r2SCAN predicts that cubic VCaO₃ (Pm3̄m, no. 221) (cell parameters taken from SrVO₃) has an average DOS within approximately ±0.2 eV of the Fermi level of 0.297 states/eV per atom, a spin polarization near E_F of 95.08 % and a largest atomic spin magnetic moment of 0.884 μ_B.
PBEsol predicts that Mo₅Cr₂ (C2/m, no. 12) has an average DOS within approximately ±0.2 eV of the Fermi level of 0.685 states/eV per atom, an isotropic shear modulus μ (Hill approximation) of 116.9 GPa, an E_VRH of 307.2 GPa, a ν_VRH of 0.314, a polycrystalline longitudinal sound velocity of 6.650 km s⁻¹ and an aggregate shear-wave velocity V_S of 3.464 km s⁻¹.
PBEsol+SOC gives CuCo (Pm3̄m, no. 221) an average DOS within approximately ±0.2 eV of the Fermi level of 0.877 states/eV per atom, a largest atomic spin magnetic moment of 1.402 μ_B and a largest orbital moment magnitude on any atom of 0.087 μ_B.
LDA (VWN) predicts that TaZr₂Te₆ (C2/m, no. 12) has an average DOS within approximately ±0.2 eV of the Fermi level of 0.488 states/eV per atom.